{"formula": "fully Cl-covered Si(111) (one terminal Cl per top Si)", "case": "surface Si atom (bonded to 3 Si, and to C of the adsorbate; 2.0 Å below the adsorbate-free surface's top heavy atom) beside reacted InMe3 (split into C2H6ClIn (with Cl from the slab, with no bond to the surface) and CH3 (on Si)), adsorbate coverage of 0.87 per nm²", "xc": "HSE06 ΔSCF on r²SCAN+rVV10 geometries", "remark": "its lab check passed, but had no case like this; other products may be lower", "Si 2p3/2 XPS peak position on a binding-energy scale zeroed at the adsorbate-free surface's vacuum level and calibrated with one measured line [eV]": 105.23, "Si 2p3/2 chemical shift referenced to the substrate's own Si 2p3/2 line [eV]": 0.00}
{"formula": "bare (001) surface of C54-TiSi2", "case": "surface Si atom (bonded to 4 Ti and 2 Si, and to Al of the adsorbate; 0.1 Å below the adsorbate-free surface's top heavy atom) beside intact adsorbed AlMe2Cl, adsorbate coverage of 0.64 per nm²", "xc": "r²SCAN ΔSCF on r²SCAN+rVV10 geometries", "remark": "its lab check passed, but had no case like this; the thin slab distorts; the surface is metastable, as it has a lower form; at best metastable, as a reacted form is lower", "E_B(Si 2p3/2) (E_F = 0, calibrated to one experimental line) [eV]": 98.90, "Si 2p3/2 chemical shift referenced to the substrate's own Si 2p3/2 line [eV]": -0.07, "Si 2p3/2 XPS shift due to initial-state effects, measured from the substrate's own peak [eV]": 0.00, "Si 2p3/2 core-level shift from the substrate line (final-state part only) [eV]": -0.07}
{"formula": "dried amorphous SiO2, with strained, exposed Si and 1.4 free OH per nm²", "case": "surface Si atom (bonded to 3 O, and to C of the adsorbate; 1.3 Å below the adsorbate-free surface's top heavy atom) beside reacted CF2 (inserted into a surface Si-O bond), coverage 0.69 per nm²", "xc": "HSE06 ΔSCF on r²SCAN+rVV10 geometries", "remark": "its lab check passed, but had no case like this; one small patch, and a learned potential made the glass; the surface is metastable, as it has a lower form; other products may be lower", "Si 2p3/2 XPS peak position on a binding-energy scale zeroed at the adsorbate-free surface's vacuum level and calibrated with one measured line [eV]": 108.93, "Si 2p3/2 chemical shift referenced to the substrate's own Si 2p3/2 line [eV]": 0.08}
{"formula": "clean CoSi2(111) with the surface stacking sequence Si/Co/Si", "case": "surface Si atom (bonded to 3 Co and 2 Si, and to C of the adsorbate; level with the adsorbate-free surface's top heavy atom) beside intact adsorbed W(CO)6, adsorbate coverage of 0.91 per nm²", "xc": "PBEsol ΔSCF on r²SCAN+rVV10 geometries", "remark": "its lab check passed, but had no case like this; partly dissociated, with a bond stretched by over 18%; at best metastable, as a reacted form is lower", "E_B(Si 2p3/2) (E_F = 0, calibrated to one experimental line) [eV]": 99.31, "Si 2p3/2 chemical shift referenced to the substrate's own Si 2p3/2 line [eV]": -0.26}
{"formula": "gaseous (diethylamino)silane (SiH3(NEt2))", "case": "Si atom (bonded to 3 H and N), one molecule in free space", "xc": "RPBE ΔSCF on r²SCAN+rVV10 geometries", "Si 2p3/2 BE (vs. E_vac, one-point calibration to experiment) [eV]": 106.49, "XPS chemical shift of Si 2p3/2 vs. Si bonded to 4 H in SiH4(g) [eV]": -0.61}
{"formula": "gaseous dichlorosilane (SiH2Cl2)", "case": "Si atom (bonded to 2 H and 2 Cl), one molecule in free space", "xc": "PBEsol ΔSCF on r²SCAN+rVV10 geometries", "Si 2p3/2 BE (vs. E_vac, one-point calibration to experiment) [eV]": 108.74, "XPS chemical shift of Si 2p3/2 vs. Si bonded to 4 H in SiH4(g) [eV]": 1.64}
{"formula": "Si0.5Ge0.5(100)(2×1) surface with one hydrogen atom bonded to each end of every dimer", "case": "surface Si atom (bonded to Si and 2 Ge, and to O of the adsorbate; level with the adsorbate-free surface's top heavy atom) beside reacted EtCOOH (turned into C3H7O2 (with H from the slab, on Si)), adsorbate coverage of 0.82 per nm²", "xc": "PBEsol ΔSCF on r²SCAN+rVV10 geometries", "remark": "one random arrangement of the alloy; other products may be lower", "Si 2p3/2 XPS peak position on a binding-energy scale zeroed at the adsorbate-free surface's vacuum level and calibrated with one measured line [eV]": 104.81, "Si 2p3/2 chemical shift referenced to the substrate's own Si 2p3/2 line [eV]": 0.73}
{"formula": "NiSi(010) (clean surface, Pnma indexing, b = shortest axis)", "case": "surface Si atom (bonded to H, 4 Ni and Si; 0.1 Å above the adsorbate-free surface's top heavy atom; one of 2 alike) beside reacted AlH3(NMe3) (split into C3H11AlN (on Ni and Si) and H (on Si)), adsorbate coverage of 0.89 per nm²", "xc": "r²SCAN ΔSCF on r²SCAN+rVV10 geometries", "remark": "its lab check passed, but had no case like this; the thin slab distorts; the surface is metastable, as it has a lower form; other products may be lower", "E_B(Si 2p3/2) (E_F = 0, calibrated to one experimental line) [eV]": 99.42, "Si 2p3/2 chemical shift referenced to the substrate's own Si 2p3/2 line [eV]": -0.14, "Si 2p3/2 XPS shift due to initial-state effects, measured from the substrate's own peak [eV]": -0.27, "Si 2p3/2 core-level shift from the substrate line (final-state part only) [eV]": 0.13}
{"formula": "clean α-Al2O3(0001) surface", "case": "Si atom (in C2H7OSi; bonded to O and 2 C, and to O of the surface) of reacted SiMe3(OH) (split into C2H7OSi (on Al and O) and CH3 (on Al)), adsorbate coverage of 0.73 per nm²", "xc": "PBEsol ΔSCF on r²SCAN+rVV10 geometries", "remark": "its lab check passed, but had no case like this; other products may be lower", "Si 2p3/2 XPS peak position on a binding-energy scale zeroed at the adsorbate-free surface's vacuum level and calibrated with one measured line [eV]": 107.26}
{"formula": "uncovered (111) face of iridium", "case": "Si atom (bonded to N and 3 C) of intact adsorbed SiMe3(NMe2), adsorbate coverage of 0.98 per nm²", "xc": "PBEsol ΔSCF on r²SCAN+rVV10 geometries", "remark": "its lab check passed, but had no case like this", "E_B(Si 2p3/2) (E_F = 0, calibrated to one experimental line) [eV]": 100.70}
{"formula": "amorphous InGaZnO4 bearing 6.9 OH groups per square nanometer", "case": "Si atom (in Cl2HSi; bonded to H and 2 Cl, and to O of the surface) of reacted SiHCl3 (split into Cl2HSi (on O) and Cl (on Ga)), adsorbate coverage of 0.86 per nm²", "xc": "HSE06 ΔSCF on r²SCAN+rVV10 geometries", "remark": "its lab check passed, but had no case like this; one small patch, and a learned potential made the glass; the surface is metastable, as it has a lower form; other products may be lower", "Si 2p3/2 XPS peak position on a binding-energy scale zeroed at the adsorbate-free surface's vacuum level and calibrated with one measured line [eV]": 108.03}
{"formula": "amorphous Si3N4 with 4.3 NH2 and 4.3 NH per nm²", "case": "Si atom (bonded to 3 Cl and Si) of intact adsorbed Si2Cl6, coverage 0.86 per nm²", "xc": "PBEsol ΔSCF on r²SCAN+rVV10 geometries", "remark": "its lab check passed, but had no case like this; one small patch, and a learned potential made the glass; the surface is metastable, as it has a lower form", "Si 2p3/2 XPS peak position on a binding-energy scale zeroed at the adsorbate-free surface's vacuum level and calibrated with one measured line [eV]": 106.49, "Si 2p3/2 chemical shift referenced to the substrate's own Si 2p3/2 line [eV]": 1.38}